{"compound": "single OH-for-Se substitution in freestanding 1L GaSe", "method": "r2SCAN+rVV10", "remark": "not checked against measurements", "formation energy when neutral (from O2 gas, H2 gas and solid Se) [eV]": -0.41}
{"compound": "aqueous Si-O scission with HF as the etching species (Si(OSiH3)F2-OSiH3 cluster for SiO2)", "system": "1 M etchant, 3 more waters treated explicitly, associative channel", "method": "ωB97M-V/SMD//B3LYP-D4", "remark": "this method missed its lab check", "electronic energy of the reactant complex relative to the separated reactants [kJ/mol]": -30.2, "electronic energy of the first transition state relative to the separated reactants (Si-F forms and 2 H transfers) [kJ/mol]": -20.7, "electronic energy of the first intermediate relative to the separated reactants (adduct) [kJ/mol]": -51.5, "electronic energy of the second transition state relative to the separated reactants (H transfer) [kJ/mol]": -26.7, "electronic energy of the second intermediate relative to the separated reactants (adduct) [kJ/mol]": -28.6, "electronic energy of the third transition state relative to the separated reactants (Si-O breaks) [kJ/mol]": -17.8}
{"compound": "gaseous methoxo(methyl)bis(methylcyclopentadienyl)hafnium (Hf(MeCp)2Me(OMe))", "system": "Hf atom (bonded to O and 11 C), one molecule in free space", "method": "HSE06 ΔSCF on r2SCAN+rVV10 geometries", "remark": "its lab check passed, but lacked some of these elements; less sure for a transition metal in a compound", "core-level Hf 4f7/2 binding-energy shift (relative to Hf bonded to 4 Cl in gaseous HfCl4) [eV]": -3.58}
{"compound": "gas-phase dissociative electron attachment e⁻ + Pt(MeCp)Me2 → Pt(MeCp)Me⁻ (rearranged) + CH3", "method": "B2GP-PLYP-D3(BJ)//ωB97X-D3(BJ)", "remark": "not checked against measurements", "thermochemical threshold energy at 0 K [eV]": 1.09}
{"compound": "elementary step *NH3 → *NH2 + *H on the Ni/Si-terminated (010) facet of NiSi in the cell setting with b < a < c", "method": "harmonic transition-state theory on RPBE//rev-vdW-DF2", "log10 of the forward rate constant in s⁻¹ (200 °C)": 7.6, "log10 of the forward rate constant in s⁻¹ (300 °C)": 8.5, "log10 of the forward rate constant in s⁻¹ (400 °C)": 9.1, "log10 of the backward rate constant in s⁻¹ (300 °C, per site at unit coverages)": 6.1, "log10 of the reaction probability per collision from the gas (300 °C)": -3.0}
{"compound": "splitting of SiFCH3* into co-products CH3* and SiF* on the (111) face of iridium", "method": "r2SCAN+rVV10//rev-vdW-DF2", "remark": "the same calculation in rev-vdW-DF2 missed its lab check", "activation barrier from the adsorbed reactant [eV]": 0.29}
{"compound": "platinum cluster containing 2 atoms, supported on copper(111)", "system": "non-reacted adsorption configuration", "method": "RPBE", "remark": "the same calculation in r2SCAN+rVV10 missed its lab check", "energy of the heaped or upright form less the flat-lying form [eV]": 2.03}
{"compound": "LuOsB2", "space_group": "Pnma", "system": "r2SCAN structure, axes b < a < c", "method": "PBEsol", "mean Fermi velocity [×10⁵ m/s]": 2.34}